First-principles data

Within DFT-r2SCAN, orthorhombic Li2HgGeS2Se2 [Fmm2] (same cell size and shape as Li2HgSiS2Se2) is found to have a Hill shear modulus of 17.23 GPa, a polycrystalline Young's modulus (Hill) of 45.82 GPa, a Poisson's ratio (Voigt–Reuss–Hill average) of 0.329, a polycrystalline longitudinal sound velocity of 3.780 km s⁻¹ and a transverse wave speed c_T in a polycrystalline solid of 1.907 km s⁻¹. triclinic PbCd2ZnSe4 [P1] was studied in DFT-PBEsol, where its electron effective mass m* equals 0.35 m_e. Within DFT-r2SCAN, monoclinic Cd2Zn2Se3Te [C2] (biaxial ε_∥ = +0.5%, (001) plane) is found to have an electron effective mass m* of 0.10 m_e. orthorhombic EuZnIn [Imm2] (biaxial ε_∥ = +0.8%, (001) plane) was studied in DFT-PBEsol, where its atomic volume equals 24.0 Å^3/atom.